Calculations on YPd2Al (P63/mmc, #194) with PET-OMAD-S (machine-learned potential) yield a lowest optical phonon at the zone centre (negative if imaginary) of 78.04 cm⁻¹. Calculations on ordered Al0.5In0.5O (I4mm, #107) (-1% uniaxial strain along [110]) with r2SCAN+D4 yield a lowest optical phonon at the zone centre (negative if imaginary) of 207.0 cm⁻¹, a mean electronic relative permittivity of 4.475 and a long-wavelength refractive index (mean over directions) of 2.115. Calculations on Co2N (Pnnm, #58) with rev-vdW-DF2 (remark: doubtful: the result may have an error that comes from the set-up or the analysis) yield a lowest optical phonon at the zone centre (negative if imaginary) of 64.59 cm⁻¹. Calculations on KNa2P (Fm-3m) with HSE06 yield a lowest optical phonon at the zone centre (negative if imaginary) of 130.5 cm⁻¹. With PBEsol, we obtain for LuScB2O6 (R-3) (+1% uniaxial strain along [0001], other dimensions held) a lowest optical phonon at the zone centre (negative if imaginary) of 123.1 cm⁻¹. Calculations on Sn3TeSe5 (R3, #146) with optPBE-vdW yield a lowest optical phonon at the zone centre (negative if imaginary) of 50.91 cm⁻¹. With PBEsol, we obtain for TaNb2W3C3 (P3m1, #156) a lowest optical phonon at the zone centre (negative if imaginary) of 59.60 cm⁻¹, a resistivity from phonons at 300 K (in the basal plane) of 14.69 μΩ cm, a resistivity from phonons at 300 K (along c) of 18.22 μΩ cm, an electron-phonon coupling constant λ of 0.361 and an electrons' mean free path at 300 K of 8.099 nm. With HSE06, we obtain for NbFe5 (F-43m, #216) (at 6 GPa) a lowest optical phonon at the zone centre (negative if imaginary) of 156.4 cm⁻¹. With PBEsol, we obtain for Cd4GeS5 (I4/mmm, #139) (on the lattice of Cd4SnS5) a lowest optical phonon at the zone centre (negative if imaginary) of -127.1 cm⁻¹. Calculations on Ga2Al2BP5 (R3m, #160) with PBEsol yield a lowest optical phonon at the zone centre (negative if imaginary) of 57.60 cm⁻¹. Calculations on NiWS4 (P2/c, #13) with r²SCAN yield a lowest optical phonon at the zone centre (negative if imaginary) of -59.09 cm⁻¹. With PBEsol, we obtain for W3Zn2CdMg6 (Fmmm) a lowest optical phonon at the zone centre (negative if imaginary) of 26.46 cm⁻¹. With GFN1-xTB (tight binding), we obtain for rock-salt InP (Fm-3m) (+1% biaxial strain in the (110) plane, other dimensions held) a lowest optical phonon at the zone centre (negative if imaginary) of 217.6 cm⁻¹. Calculations on WMo3SSe7 (P3m1, #156) (at 4.5 GPa) with r2SCAN+D3(BJ) yield a lowest optical phonon at the zone centre (negative if imaginary) of 25.65 cm⁻¹. With r2SCAN+D3(BJ), we obtain for Ga2Se2S (Cm) a lowest optical phonon at the zone centre (negative if imaginary) of 33.13 cm⁻¹. With HSE06, we obtain for RuAl2 (Fddd, #70) (-0.75% uniaxial strain along [010]) a lowest optical phonon at the zone centre (negative if imaginary) of 133.7 cm⁻¹. Calculations on HfNiZn2 (F-43m, #216) with LDA yield a lowest optical phonon at the zone centre (negative if imaginary) of 146.7 cm⁻¹. Calculations on In2GaAlP3Sb (Cm, #8) with LC-ωPBE yield a lowest optical phonon at the zone centre (negative if imaginary) of 71.29 cm⁻¹. Calculations on ordered Ba0.25Ca0.75Sn2 (R32, #155) with r²SCAN yield a lowest optical phonon at the zone centre (negative if imaginary) of -63.51 cm⁻¹. Calculations on Cd3Be2SSe4 (R3m, #160) with PBEsol yield a lowest optical phonon at the zone centre (negative if imaginary) of 24.04 cm⁻¹. Calculations on Cu3AsS4 (P-43m, #215) (+2% uniaxial strain along [110], other dimensions held) with PBEsol yield a lowest optical phonon at the zone centre (negative if imaginary) of 80.96 cm⁻¹. With r²SCAN, we obtain for Sc3Sb2S (Immm, #71) a lowest optical phonon at the zone centre (negative if imaginary) of 72.73 cm⁻¹. With HISS, we obtain for Mo2N (R-3m) a lowest optical phonon at the zone centre (negative if imaginary) of 123.6 cm⁻¹. Calculations on ordered Ge0.5Si0.5O2 (I41md, #109) (+1% uniaxial strain along [110]) with r²SCAN yield a lowest optical phonon at the zone centre (negative if imaginary) of 201.1 cm⁻¹, a mean lattice thermal conductivity at 300 K of 31.62 W/(m K), a lattice thermal conductivity across the c axis at 300 K of 27.79 W/(m K), a lattice thermal conductivity along the c axis at 300 K of 39.27 W/(m K) and a mean lattice thermal conductivity at 300 K with a single isotope of each element of 32.67 W/(m K).